Simulation summary

crystal; system; method; remark; net GPC (Ru, 200 °C) [atoms/nm²]
Ru-on-Ru(10-15) thermal ALD with pulse sequence Ru(PhEt)(chd), O2, H2; doses: 10 Pa for 2 s then 100 Pa for 10 s then 100 Pa for 10 s, with 5 s purges, PhEt: ethylbenzene, chd: 1,3-cyclohexadiene; a mean-field microkinetic model on r²SCAN+rVV10//rev-vdW-DF2 (worse than guessing on published processes); "this model missed its lab check; every site acts as a step edge in the model; the precursor already loosens a ligand as it lands; the model has no sink for the precursor's carbon, so any that stays limits growth; self-limited growth"; 10